| Crystal | Theory | Remark | Result |
|---|---|---|---|
| amorphous Ti66Hf19Nb15 oxide | r2SCAN with HSE06's shift | a learned potential made the glass | theoretical Tauc optical gap 4.05 eV; real part of the refractive index at 633 nm 2.363 |
| amorphous Sb26P12Ge7Se55 | r2SCAN+rVV10 | a learned potential made the glass | dens. 4.679 g/cm^3; modulus of elasticity in tension 18.7 GPa; mean coordination number ⟨r⟩ 2.58; average bond length 2.520 Å; formation energy per atom (E_form) -0.133 eV per atom |
| non-crystalline Al0.69La0.2Mg0.11O1.445 | r2SCAN+rVV10 | a learned potential made the glass | dens. 3.975 g/cm^3; modulus of elasticity in tension 114 GPa; average cation coordination 5.02; average bond length 2.029 Å; formation energy per atom (E_form) -3.31 eV per atom |
| amorphous As26Sb23Ge10Te21.3Se19.7 | a learned potential | - | dens. 5.252 g/cm^3; atomic number density 32.44 atoms/nm³; average coordination 2.875 |
| non-crystalline Si0.5P0.26Al0.24O2.01 | DFT (r2SCAN) | a learned potential made the glass | total dielectric constant (electronic + ionic) 4.26 |
| non-crystalline Zr0.9La0.1O1.95 | r2SCAN with HSE06's shift | a learned potential made the glass | theoretical Tauc optical gap 5.12 eV; real part of the refractive index at 633 nm 2.192 |
| non-crystalline La0.53Al0.29Sr0.18O1.41 | r2SCAN+rVV10 | a learned potential made the glass | dens. 5.222 g/cm^3; modulus of elasticity in tension 77.9 GPa; average cation coordination 5.79; average bond length 2.354 Å; formation energy per atom (E_form) -3.47 eV per atom |
| amorphous Ge32As14Se54 | r2SCAN with HSE06's shift | a learned potential made the glass; this method failed a lab check: Tauc gap, between like materials | theoretical Tauc optical gap 1.41 eV |
| non-crystalline Ta0.67Si0.33O2.335 | DFT (r2SCAN) | a learned potential made the glass | total dielectric constant (electronic + ionic) 11.4 |
| amorphous Y90Hf10 oxide | DFT (r2SCAN) | a learned potential made the glass | total dielectric constant (electronic + ionic) 18.6 |
| non-crystalline La0.5Ba0.38Nb0.12O1.43 | r2SCAN+rVV10 | a learned potential made the glass | dens. 5.649 g/cm^3; modulus of elasticity in tension 56.2 GPa; average cation coordination 6.04; average bond length 2.503 Å; formation energy per atom (E_form) -3.32 eV per atom |
| non-crystalline In0.53Ga0.37Ge0.1O1.55 | r2SCAN with HSE06's shift | a learned potential made the glass | real part of the refractive index at 633 nm 2.009 |